Simulation summary

1. ZnO, temperature: 300, carriers: electrons, doping: 19: r2SCAN mobility of electrons at 300 K by AMSET along the second-best axis 373 cm²/(V s), share of polar phonons in the pure crystal's scattering of electrons at 300 K 67 %, rate at which polar phonons scatter electrons in the pure crystal at 300 K 15.7 per ps, mobility with 10¹⁹ electrons per cm³ at 300 K by AMSET 213 cm²/(V s), conductivity with 10¹⁹ electrons per cm³ at 300 K by AMSET 341 S/cm, peak power factor with electrons at 300 K by AMSET along the best axis 3.7 μW/(cm K²)
2. ZnSnSbP (Cc), temperature: 300, carriers: electrons, doping: 19: r2SCAN mobility of electrons at 300 K by AMSET along the second-best axis 6978 cm²/(V s), share of polar phonons in the pure crystal's scattering of electrons at 300 K 92 %, rate at which polar phonons scatter electrons in the pure crystal at 300 K 3.0 per ps, mobility with 10¹⁹ electrons per cm³ at 300 K by AMSET 1714 cm²/(V s), conductivity with 10¹⁹ electrons per cm³ at 300 K by AMSET 2747 S/cm, electrons' deformation potential 6.6 eV